TiNb2Ga2 (P4/mbm, tetragonal); r²SCAN+SOC (remark: doubtful: it includes the strain energy of another functional's geometry); ΔHf -0.5 eV per atom
(10-10) La4In3 surface (R-3, rhombohedral), d_slab = 8.4 Å; PBEsol; DOS within ~0.2 eV of EF 0.995 states/eV per atom
(1 0 0) NaIO3 surface (Pnma, orthorhombic), d_slab = 6.4 Å; LDA (remark: doubtful: it includes the strain energy of another functional's geometry); E_surf 0.5 J/m²
GeSb4Se4 (P-3m1, trigonal), Pb_Ge, 1 out of 4; r²SCAN+rVV10; substitution energy E_sub -0.9 eV
In2Ir2O7 (Fd-3m, cubic); r2SCAN; calculated VBM–CBM gap 0.0 eV
RhNiSi2 (P4mm, tetragonal), Co_Ni, dopant: Co, 12.5%; r2SCAN; lattice parameter a 3.169 Å; lattice parameter c 4.928 Å; mean distance between the dopant and its 10 nearest neighbours 2.554 Å; ΔV_atom/V_atom -0.164 %
Au (Im-3m, cubic), Nb_Au, 1 out of 32; PBEsol; DOS within ~0.4 eV of EF 0.333 states/eV per atom
Pb3SnSe4 (I4/mmm), (100) surface, 6.1 Å film; HSE06; VBM depth below vacuum 4.5 eV
HfSeH2 (R-3m), neutral H vacancy (10-fold site), 32-atom cell, from the pure elements; r²SCAN+rVV10; formation energy E_f 0.7 eV
MgGa2SnN4 (I-42m, tetragonal); r2SCAN; lattice parameter a 4.647 Å; lattice parameter c 9.337 Å
NbOBr2 (P-1, triclinic), sheet, 2 layers thick; r2SCAN; VBM depth below vacuum 6.0 eV
Hf3GeO8 (I-42m, tetragonal), Lu_Hf (8-fold site), 1 out of 12; rVV10 (remark: doubtful: it includes the strain energy of another functional's geometry); substitution energy E_sub 2.4 eV